Simulation summary

Within r²SCAN+rVV10, glassy Al–Hf–Ta–O (30 at.% Al, 6.1 at.% Hf, 1.9 at.% Ta and 62 at.% O) (remark: a learned potential made the glass) is found to have a specific heat capacity in the harmonic approximation at 100 K of 0.160 J/g·K, a specific heat capacity in the harmonic approximation at 150 K of 0.273 J/g·K, a specific heat capacity in the harmonic approximation at 200 K of 0.371 J/g·K, a specific heat capacity in the harmonic approximation at 250 K of 0.452 J/g·K, a specific heat capacity in the harmonic approximation at 300 K of 0.515 J/g·K and a specific heat capacity in the harmonic approximation at 400 K of 0.600 J/g·K.